First-principles data

Calculations on ZnFe6Ge (P4/mmm, tetragonal) (biaxial ε∥ = -0.8%, (001) plane) with LDA yield a calculated band gap Eg of 0.00 eV. Calculations on Sr2SeH2 (I4/mmm, tetragonal) (+2.25% shear deformation between [110] and [001]) with optB88-vdW yield a calculated min. direct gap of 2.424 eV. With PBEsol, we obtain for CuLa2N2 (I4/mmm) a ρλ perpendicular to the c-axis of 16.89 10⁻¹⁶ Ω m², a ρ0λ along c of 22.27 10⁻¹⁶ Ω m², a Voigt-Reuss-Hill Poisson ratio ν_VRH of 0.271, a speed of sound (longitudinal, polycrystalline) of 5.184 km s⁻¹, a polycrystalline transverse sound velocity of 2.905 km s⁻¹ and a ΘD (elastic) of 375.4 K. Calculations on Au3Na2KSbP (R3m, rhombohedral) (biaxial ε∥ = +0.8%, (0001) plane) with HSE06 yield a V/N of 25.7 Å³ per atom. With HISS, we obtain for HfZn2O4 (Imma, orthorhombic) a B0 of 170 GPa. Calculations on Al3PSb2 (P3m1) (+0.8% uniaxial strain along [0001]) with LDA yield a calculated band gap Eg of 0.17 eV. With vdW-DF3-opt2, we obtain for CaCs2I2Cl2 (I4/mmm, tetragonal) a ΘD (elastic) of 121.7 K. With HSE06, we obtain for NaLi2MoF6 (R-3) (-3% uniaxial strain along [0001]) (remark: without LO-TO splitting) a highest optical phonon frequency at Γ of 537 cm-1.